DFT results

r²SCAN+rVV10 run on Tc(0001) grown on Si₂N₂O(110) (remark: this method failed a lab check: work of separation) finished: work per unit area to separate the interface into two free surfaces = 2.40 J/m²
HSE06 with spin–orbit coupling run on Al₀.₈₇₅Ga₀.₁₂₅As₀.₆₂₅P₀.₃₇₅/AlP₀.₃₇₅As₀.₆₂₅ heterostructure on GaAs(001) finished: electron barrier from Al0.875Ga0.125As0.625P0.375 into AlP0.375As0.625 = -0.063 eV, hole barrier from Al0.875Ga0.125As0.625P0.375 into AlP0.375As0.625 = 0.078 eV, calculated band gap of Al₀.₈₇₅Ga₀.₁₂₅As₀.₆₂₅P₀.₃₇₅ = 1.920 eV, calculated band gap of AlP0.375As0.625 = 1.935 eV
r²SCAN+rVV10 with HSE06 band edges run on Ba₂ZnN₂(101)/LaOS(111) stack finished: hole barrier from Ba₂ZnN₂ into LaOS = 0.21 eV, electron barrier from LaOS into Ba₂ZnN₂ = -1.12 eV
r²SCAN+rVV10 run on P63/mmc Ti(0001) on R-3m CaGa2As2(10-14) finished: shortest interatomic distance across the interface = 2.52 Å, interface dipole barrier = 1.28 eV
HSE06 with spin–orbit coupling run on Ge0.84375Si0.15625/Ge0.53125Si0.46875 heterostructure on Ge0.84375Si0.15625(001) finished: electron barrier from Ge0.84375Si0.15625 into Ge0.53125Si0.46875 = -0.313 eV, hole barrier from Ge0.84375Si0.15625 into Ge0.53125Si0.46875 = 0.190 eV, calculated band gap of Ge0.84375Si0.15625 = 0.903 eV, calculated band gap of Ge0.53125Si0.46875 = 0.779 eV
a dielectric-dependent hybrid with spin–orbit coupling run on Ba0.5Sr0.5HfO3/Ba0.5Ca0.5ZrO3 on Ba0.5Pb0.5Zr0.5Ti0.5O3(001) (remark: this method failed a lab check: barrier for electrons) finished: electron barrier from Ba₀.₅Sr₀.₅HfO₃ into Ba₀.₅Ca₀.₅ZrO₃ = -0.478 eV
r2SCAN run on amorphous Al₂O₃/crystalline Ta₃AlC₄ interface, interfacial oxygen 4.5 nm⁻² (remark: a learned potential made the glass; this method failed its lab check) finished: effective gate work function φ_m,eff = 4.159 eV
r²SCAN+rVV10 with HSE06 band edges run on vertical GaS/SnSb₂Te₄ heterostructure of monolayers finished: electron barrier from SnSb₂Te₄ into GaS = 0.920 eV
r2SCAN run on NbRh contact to GaP(100) finished: interface energy per unit area = 0.49 J/m²
r²SCAN+rVV10 run on Cmcm Sr2Ta2O7(010) on I4/mmm Bi2O2Se(103) finished: work per unit area to separate the interface into two free surfaces = 0.66 J/m², shortest interatomic distance across the interface = 2.45 Å, interface dipole barrier = -0.26 eV
r²SCAN+rVV10 with HSE06 band edges run on BAs(110)/tetragonal BaTiO₃(110) stack finished: hole barrier from BAs into BaTiO₃ = 3.12 eV, electron barrier from BaTiO₃ into BAs = 1.59 eV
r²SCAN+rVV10 run on PrMg₂(111) grown on Bi₂Ru₂O₇(111) finished: work per unit area to separate the interface into two free surfaces = 3.56 J/m², shortest interatomic distance across the interface = 1.96 Å, contact potential difference = -0.44 eV
r²SCAN with HSE06 band edges run on NiSi on 3C-SiC(001) (remark: this method failed its lab check) finished: electron Schottky barrier = 0.50 eV, hole Schottky barrier = 1.72 eV
r²SCAN+rVV10 run on film of Sn(100) on TaSi₂(0001) finished: reversible work per unit area to separate the interface into two free surfaces = 1.93 J/m², adhesion work (no more than twice the surface energy of the metal) = 1.19 J/m², Young contact angle θ_Y = 0 degrees, interfacial distance = 2.53 Å
r2SCAN run on Rh₂Ge contact to GaN(101̄0) finished: interface energy per unit area = 1.64 J/m²
r²SCAN with hybrid band edges run on amorphous Si₀.₉B₀.₁O₀.₇₈N₀.₇₈ deposited on 4H-SiC (remark: a learned potential made the glass) finished: valence band offset (VBO, barrier for holes) = 0.845 eV